When a dilute Cu solute in Hf10Ta6C15 (space group Im-3m) is calculated with DFT-PBEsol, the heat of solution of Cu is 2.73 eV, the heat of solution of Cu at saturation is 2.73 eV, the change of volume by one atom of Cu is 9.2 Å³ and the excess of the heat at saturation over that from the element is 0.00 eV.
When Fe2CoGe (space group Cmcm, No. 63) is calculated with DFT-r2SCAN, the formation energy is -0.04 eV/atom.
When V7FeB8(203) surface (space group Pmm2, No. 25) is calculated with DFT-r2SCAN, the surface energy is 3.66 J/m2.
When SiNF (space group Pca21, No. 29) is calculated with DFT-r2SCAN, the shear modulus is 42 GPa and the Young's modulus is 99 GPa.
When the (001) surface of CsIn2GaTh3Te3 (space group Immm) is calculated with r2SCAN+rVV10, the surface energy is 0.28 J/m2.
We ran DFT-r2SCAN on the (110) surface of BaMg2Ga2N4 (space group P4/m) and found that its ionization potential is 2.28 eV.
When a dilute Cu solute in TiVC2 (space group I41/amd) is calculated with DFT-r2SCAN, the heat of solution of Cu is 2.86 eV, the heat of solution of Cu at saturation is 2.86 eV, the change of volume by one atom of Cu is 9.0 Å³ and the excess of the heat at saturation over that from the element is 0.00 eV.
When TlPb3HfNb3O13 (space group R3, No. 146) is calculated with DFT-r2SCAN, the formation energy is -2.50 eV/atom.
When the (001) surface of Ru2Al3 (space group I4/mmm) (sites: 2) is calculated with RPA, on RPBE's structures, the adsorption energy of H in the RPA is 0.00 eV, the adsorption energy of CO in the RPA is -0.34 eV and the adsorption energy of H less that of CO in the RPA is 0.33 eV.
We ran DFT-r2SCAN on Ba12Lu23AuO48 (space group P1, No. 1) and found that its volume is 15.0 Å³/atom.
We ran DFT-r2SCAN on Pd5Be4P (space group Amm2, No. 38) and found that its formation energy is -0.48 eV/atom.
We ran DFT-PBEsol on BaZr2RuGe (space group P4/nmm, No. 129) and found that its magnetic moment is 0.00 μB/atom.
When ordered WTe1.5Se0.5 (space group P-6m2, No. 187) is calculated with r2SCAN+rVV10, the volume is 24.3 Å³/atom.
When V3Co2B4 (space group Immm) is calculated with DFT-r2SCAN, the shear modulus is 207 GPa and the Young's modulus is 493 GPa.
We ran DFT-r2SCAN on Ba4Ta2S9 (space group Imm2) and found that its volume is 28.3 Å³/atom.
When GaHfSe3 (space group C2/m) is calculated with r2SCAN+rVV10, the density is 6.24 g/cm³, the energy above competing phases is 27 meV/atom and the cohesive energy is 4.74 eV/atom.
We ran r2SCAN, against HSE06's band edges on hydrogen in an interstitial position (H_{i}) in Ag3TaTe4 (space group P-43m, No. 215) and found that its defect's donor level, below the conduction-band bottom is 1.38 eV, its defect's acceptor level, above the valence-band top is 0.77 eV, its defect's deepest level, from the nearer band edge is 0.77 eV and its formation energy of interstitial H⁺ at the valence-band top, from H2 gas is 1.46 eV.
When strontium thioaluminate (SrAl2S4) (space group C2/c, No. 15) is calculated with r2SCAN+U, at the ground state's structure, the estimated depth of Ce³⁺'s 5d level below the conduction band is 1.45 eV.
We ran DFT-r2SCAN on Zr2Ge(321) surface (space group I4/mcm, No. 140) and found that its surface energy is 2.10 J/m2.
When Bi2SeCl (space group R-3m, No. 166) is calculated with r2SCAN+rVV10, the magnetic moment is 0.00 μB/atom.
When cubic perovskite rubidium calcium hydride is calculated with r2SCAN+rVV10, the formation energy is -0.52 eV/atom.
We ran LDA against the same mixture relaxed again on Fe2TiAl (space group Fm-3m, No. 225) (compare: mixture) and found that its energy in LDA above the mixture of its competing phases is -173 meV per atom.
We ran DFT-r2SCAN on W4Re (space group I4/m, No. 87) and found that its shear modulus is 162 GPa and its Young's modulus is 419 GPa.
We ran DFT-r2SCAN on rhombohedral praseodymium aluminate and found that its bulk modulus is 206 GPa.